First-principles data

r2SCAN+rVV10 predicts that K₂P₂Pd (No. 63) has a computed least direct gap of 1.16 eV.

HSE06 hybrid DFT predicts that BeHgSe₂ (No. 122) has a computed least direct gap of 1.89 eV, a computed band gap with spin-orbit coupling of 1.78 eV, a density of 6.85 g/cm³ and an energy above competing phases of 34 meV/atom.

HSE06+D3 predicts that As₂CaIn₄Sb₂Sr (No. 11) has a computed least direct gap of 0.68 eV, a density of 5.94 g/cm³ and an energy above competing phases of 43 meV/atom.

In the lab, OZn (F-43m) shows a band gap of 3.27 eV (zinc blende). HSE06 hybrid DFT predicts that B3 OZn has a computed least direct gap of 2.41 eV.

HSE06 hybrid DFT predicts that orthorhombic BeN₂Si (No. 33) has a computed least direct gap of 6.66 eV.

HSE06+D3 gives BF₇S (No. 62) a computed least direct gap of 6.84 eV, a density of 2.37 g/cm³ and an energy above competing phases of 38 meV/atom.

HSE06+D3 predicts that SnGeSe2 (R3m) has a computed least direct gap of 1.17 eV and a density of 5.81 g/cm³.

HSE06 hybrid DFT gives BCuS₄Sr (No. 136) a computed least direct gap of 1.15 eV.

HSE06 hybrid DFT gives CsCuS₂ (No. 63) a computed least direct gap of 2.09 eV.

HSE06 hybrid DFT predicts that Ir₂P₁₀Pt₃ (No. 7) has a computed least direct gap of 1.50 eV and a computed band gap with spin-orbit coupling of 1.22 eV.

HSE06 hybrid DFT gives In₄MgP₄Te (No. 44) a computed least direct gap of 1.59 eV.

HSE06+D3 predicts that BiS₃Sb (No. 62) has a computed least direct gap of 1.77 eV, a density of 6.08 g/cm³ and an energy above competing phases of 5 meV/atom.

HSE06 hybrid DFT predicts that Pr2O2Te (I4/mmm) (remark: 4f levels left out) has a computed least direct gap of 2.99 eV.

HSE06 hybrid DFT gives Li2Nb4O11 (R-3c) a computed least direct gap of 4.43 eV, a computed band gap with spin-orbit coupling of 4.12 eV, a density of 4.61 g/cm³ and an energy above competing phases of 42 meV/atom.

HSE06 hybrid DFT predicts that CaDyN₂NbO₄Ti (No. 7) (remark: 4f levels left out) has a computed least direct gap of 2.86 eV.

HSEsol predicts that N₅PSi₂Zn (No. 36) has a computed least direct gap of 4.16 eV, a density of 3.99 g/cm³ and an energy above competing phases of 115 meV/atom.

When AlAs (F-43m) is measured, the smallest direct gap is 3.02 eV (300 K) and the density is 3.7 g/cm³. HSEsol gives wurtzite AlAs (P63mc) a computed least direct gap of 2.50 eV and a density of 3.75 g/cm³.

HSE06 hybrid DFT predicts that CuMoO₄ (No. 8) has a computed least direct gap of 3.30 eV.

HSE06 hybrid DFT predicts that double perovskite La₂MgO₆Sn has a computed least direct gap of 6.07 eV, a computed band gap with spin-orbit coupling of 5.81 eV, a density of 6.63 g/cm³ and an energy above competing phases of 1 meV/atom.

HSE06 hybrid DFT predicts that zinc-blende BeS (F-43m) has a computed least direct gap of 6.80 eV.

HSE06 hybrid DFT predicts that F₂NbO₂Tl (No. 7) has a computed least direct gap of 4.21 eV.

HSE06 hybrid DFT predicts that Ca₃Lu₂Mo₃O₂₀Ta₂ (No. 15) has a computed least direct gap of 4.80 eV, a density of 6.26 g/cm³ and an energy above competing phases of 13 meV/atom.

r2SCAN+U predicts that FeOF (Pnma) has a computed least direct gap of 2.53 eV.

HSE06 hybrid DFT gives CdKPrS₃ (No. 160) (remark: 4f levels left out) a computed least direct gap of 3.07 eV and a computed band gap with spin-orbit coupling of 3.04 eV.

Experimentally, HfO4Si (amorphous) has a band gap of 6.0 eV. HSE06 hybrid DFT gives scheelite-type HfO₄Si (No. 88) a computed least direct gap of 6.89 eV and a computed band gap with spin-orbit coupling of 6.71 eV.

HSE06 hybrid DFT predicts that BNSe₂Sn₂ (No. 4) has a computed least direct gap of 1.81 eV.

rev-vdW-DF2 gives BeHMgN (No. 166) a computed least direct gap of 4.43 eV.

HSE06+D3 predicts that ordered In₀.₅Ga₀.₅Se (No. 187) has a computed least direct gap of 1.30 eV, a density of 5.51 g/cm³ and an energy above competing phases of 24 meV/atom.

HSE06 hybrid DFT gives Be₂MgS₄Zn (No. 82) a computed least direct gap of 4.13 eV.

HSE06 hybrid DFT predicts that Al₃BeF₁₃LiNO₂ (No. 160) has a computed least direct gap of 5.21 eV.

HSE06 hybrid DFT gives CrF₁₀Kr₂ (No. 166) a computed least direct gap of 2.27 eV and a computed band gap with spin-orbit coupling of 2.19 eV.

r2SCAN meta-GGA predicts that ordered In₀.₂₅Al₀.₇₅N (No. 215) has a computed least direct gap of 3.04 eV.